DFT results

the gas-phase reaction TiF4 → TiF3 + F was studied in optB88-vdW//PBE0-D3(BJ), where its Δ_rH(298 K) equals 600.7 kJ mol⁻¹.
Within PW6B95-D3(BJ)//ωB97X-D3(BJ), the homogeneous gas reaction WBr5 + H → WBr4 + HBr (abstraction by H) (remark: the same calculation in ωB97M-V missed its lab check on transition metals' reaction enthalpies; strong spin-orbit coupling is left out) is found to have a Δ_rH(298 K) of -174.4 kJ mol⁻¹.
Within CCSD(T)//ωB97X-D3(BJ), the addition WOF4(g) + SiH2Cl2(g) → W(SiH2ClO)ClF4(g) (remark: not checked against measurements) is found to have a Δ_rH(298 K) of -14.9 kJ mol⁻¹.
the gas-phase formation of MoH(O)Cl3 and SiHCl3 from MoOCl4 and SiH2Cl2 via ligand exchange was studied in r2SCAN-D4//ωB97X-D3(BJ) (remark: not checked against measurements), where its Δ_rH(298 K) equals -28.1 kJ mol⁻¹.
Within CCSD(T)//ωB97X-D3(BJ), the gas-phase formation of SiH3Cl and SiH2ClN(CH3)2 from SiH3N(CH3)2 and SiH2Cl2 via ligand exchange (remark: not checked against measurements) is found to have a Δ_rH(298 K) of -20.3 kJ mol⁻¹.
Within PBE0-D3(BJ)//ωB97X-D3(BJ), the gas-phase protolysis SiHCl3 + CH3OH → SiHCl2OCH3 + HCl is found to have a Δ_rH(298 K) of -20.7 kJ mol⁻¹.
Within r2SCAN-D4//ωB97X-D3(BJ), the gas-phase reaction CH3C(O)OH + Si(OH)(OSiH3)3 → H2O + Si(OSiH3)3(OC(O)(CH3)) (second reactant: a molecular model of a lone silanol; surface modeled: silica) (remark: not checked against measurements) is found to have a Δ_rH(298 K) of 0.1 kJ mol⁻¹.
Within RPBE//PBE0-D3(BJ), the gas-phase reaction SiH2F2 → SiHF + HF (remark: not checked against measurements) is found to have a Δ_rH(298 K) of 308.7 kJ mol⁻¹.
the gas-phase reaction BMe2(nPr) → BHMe2 + propene was studied in CCSD(T)//PBE0-D3(BJ) (remark: not checked against measurements), where its ΔH_rxn at 298 K equals 123.0 kJ mol⁻¹.
Within CCSD(T)//PBE0-D3(BJ), the gas-phase reaction Sn(NEtMe)2 → SnH(NEtMe) + MeN=CHMe (remark: not checked against measurements) is found to have a ΔH_rxn at 298 K of 109.6 kJ mol⁻¹.
Within r2SCAN-D4//PBE0-D3(BJ), the gas-phase reaction Hf(NMe2)3(OtBu) → Hf(NMe2)3(OH) + Me2C=CH2 (remark: not checked against measurements) is found to have a ΔH_rxn at 298 K of 74.4 kJ mol⁻¹.
Within r2SCAN+rVV10//PBE0-D3(BJ), the gas-phase reaction Al(CH3)BrCl → AlBrCl + CH3 (remark: not checked against measurements) is found to have a Δ_rH(298 K) of 319.8 kJ mol⁻¹.
Within rev-vdW-DF2//PBE0-D3(BJ), the gas-phase reaction Ta(CH3O)5 → TaO(CH3O)4 + CH3 (remark: not checked against measurements) is found to have a Δ_rH(298 K) of 351.1 kJ mol⁻¹.
Within ωB97M-V//ωB97X-D3(BJ), the gas-phase reaction Ru(C2H5)Cp(CO)2 + Si(OH)(CH3)(OSiH3)2 → Ru(OSi(CH3)(OSiH3)2)Cp(CO)2 + C2H6 (second reactant: a molecular model of a silanol beside a methyl; surface modeled: a low-k organosilicate) (remark: not checked against measurements) is found to have a Δ_rH(298 K) of -27.4 kJ mol⁻¹, a ΔG_rxn (100 °C, 1 bar) of -6.4 kJ mol⁻¹, a ΔG_rxn (200 °C, 1 bar) of -0.2 kJ mol⁻¹, a ΔG_rxn (300 °C, 1 bar) of 6.3 kJ mol⁻¹ and a ΔG_rxn (400 °C, 1 bar) of 13.0 kJ mol⁻¹.
the gas-phase ligand exchange NbF5 + SiH2Cl2 → NbHF4 + SiHCl2F was studied in PBE0-D3(BJ)//ωB97X-D3(BJ) (remark: not checked against measurements), where its Δ_rH(298 K) equals 20.2 kJ mol⁻¹.
the gas-phase protolysis Ir(MeCp)(cod) + HI → Ir(cod)I + MeCpH (MeCpH: 1-methylcyclopentadiene, cod: 1,5-cyclooctadiene) was studied in r2SCAN-D4//ωB97X-D3(BJ) (remark: the same calculation in ωB97M-V missed its lab check on transition metals' reaction enthalpies), where its Δ_rH(298 K) equals 66.5 kJ mol⁻¹.
the ligand-exchange reaction Pt(acac)2(g) + AlH3(g) → PtH(acac)(g) + AlH2(acac)(g) (acac: acetylacetonate) was studied in ωB97M-V//ωB97X-D3(BJ) (remark: not checked against measurements), where its Δ_rH(298 K) equals -101.6 kJ mol⁻¹, its ΔG_rxn (100 °C, 1 bar) equals -127.6 kJ mol⁻¹, its ΔG_rxn (200 °C, 1 bar) equals -134.8 kJ mol⁻¹, its ΔG_rxn (300 °C, 1 bar) equals -142.0 kJ mol⁻¹ and its ΔG_rxn (400 °C, 1 bar) equals -149.3 kJ mol⁻¹.
the gas-phase reaction SnH3Br → SnH2 + HBr was studied in CCSD(T)//PBE0-D3(BJ) (remark: not checked against measurements), where its ΔH_rxn at 298 K equals 168.7 kJ mol⁻¹.
the gas-phase reaction Si(CH3)3(N(CH3)2) + Si(O)(OSiH3)3 → Si(CH2)(CH3)2(N(CH3)2) + Si(OH)(OSiH3)3 (second reactant: a molecular model of a non-bridging oxygen, which is an Si-O radical; surface modeled: silica) was studied in PW6B95-D3(BJ)//ωB97X-D3(BJ) (remark: not checked against measurements), where its Δ_rH(298 K) equals -80.3 kJ mol⁻¹.
the gas-phase reaction HfCpCl3 + Si(NH2)4 → Hf(NHSi(NH2)3)Cl3 + CpH (second reactant: a molecular model of an amino group; surface modeled: silicon nitride) was studied in PW6B95-D3(BJ)//ωB97X-D3(BJ) (remark: not checked against measurements; the pair has a much lower bound form, so the molecule may stay on the site instead; the new group bends back onto the metal, which a surface may not allow), where its Δ_rH(298 K) equals 20.3 kJ mol⁻¹.
Within PBE0-D3(BJ)//ωB97X-D3(BJ), the gas-phase reaction between RuCl2(CO)3 and SiH2 yielding the insertion product Ru(SiH2Cl)Cl(CO)3 (remark: the same calculation in ωB97M-V missed its lab check on transition metals' reaction enthalpies) is found to have a Δ_rH(298 K) of -374.6 kJ mol⁻¹.
the gas-phase reaction AlH2(EtCp) → AlH2 + EtCp was studied in RPBE//PBE0-D3(BJ) (remark: not checked against measurements), where its Δ_rH(298 K) equals 276.7 kJ mol⁻¹.
Within ωB97M(2)//PBE0-D3(BJ), the gas-phase reaction VO(OiPr)3 + H2O → VO(OH)(OiPr)2 + iPrOH (remark: not checked against measurements) is found to have a ΔH_rxn at 298 K of 22.6 kJ mol⁻¹.
the gas-phase reaction RuCpEt(CO)2 + HF → RuCpF(CO)2 + C2H6 was studied in ωB97M(2)//PBE0-D3(BJ) (remark: not checked against measurements), where its ΔH_rxn at 298 K equals -5.2 kJ mol⁻¹.
the gas-phase reaction BH3 + NH3 → BH2(NH2) + H2 was studied in ωB97M-V//PBE0-D3(BJ) (remark: not checked against measurements), where its ΔH_rxn at 298 K equals -139.0 kJ mol⁻¹, its Gibbs energy change on reaction at 298 K and 1 bar equals -132 kJ mol⁻¹, its Gibbs energy change on reaction at 500 K and 1 bar equals -128 kJ mol⁻¹ and its Gibbs energy change on reaction at 700 K and 1 bar equals -125 kJ mol⁻¹.
Within CCSD(T)//PBE0-D3(BJ), the gas-phase reaction Cu(hfac)(vtms) + NH3 → Cu(NH2)(vtms) + Hhfac (hfac: hexafluoroacetylacetonato, vtms: vinyltrimethylsilane) (remark: not checked against measurements) is found to have a ΔH_rxn at 298 K of 151.9 kJ mol⁻¹.
the gas-phase reaction Co(acac)3 + H2 → CoH(acac)2 + Hacac (acac: acetylacetonato) was studied in PBE0-D3(BJ) (remark: not checked against measurements), where its ΔH_rxn at 298 K equals 82.1 kJ mol⁻¹ and its entropy of reaction at 298 K and 1 bar equals 99 J/(mol K).
the gas-phase reaction AlH2(OiPr) → AlH + iPrOH was studied in CCSD(T)//PBE0-D3(BJ) (remark: not checked against measurements), where its ΔH_rxn at 298 K equals 251.7 kJ mol⁻¹.
the gas-phase reaction W(C6H6)2 → W(cyclo[CCHCHCHCHCH])(C6H6) + H was studied in RPBE//PBE0-D3(BJ) (remark: not checked against measurements), where its Δ_rH(298 K) equals 367.1 kJ mol⁻¹.
Within RPBE//PBE0-D3(BJ), the gas-phase reaction cyclo[C(CH(CH3)2)CH2CH2C(CH3)CHCH] → cyclo[C(CH(CH3)2)CHCH2C(CH2)CHCH] + H2 (remark: not checked against measurements) is found to have a Δ_rH(298 K) of 92.3 kJ mol⁻¹.
Within ωB97M-V//ωB97X-D3(BJ), the gas-phase ligand exchange Si(CH3)4 + AlH3 → SiH(CH3)3 + AlH2(CH3) (remark: not checked against measurements) is found to have a Δ_rH(298 K) of 2.5 kJ mol⁻¹, a ΔG_rxn (100 °C, 1 bar) of -12.0 kJ mol⁻¹, a ΔG_rxn (200 °C, 1 bar) of -15.4 kJ mol⁻¹, a ΔG_rxn (300 °C, 1 bar) of -18.7 kJ mol⁻¹ and a ΔG_rxn (400 °C, 1 bar) of -22.0 kJ mol⁻¹.
Within CCSD(T)//PBE0-D3(BJ), the gas-phase reaction Ir(Me-amd)(C2H4)2 + H2 → IrH(C2H4)2 + HMe-amd (Me-amd: N,N'-dimethylacetamidinato) (remark: not checked against measurements) is found to have a ΔH_rxn at 298 K of 122.6 kJ mol⁻¹.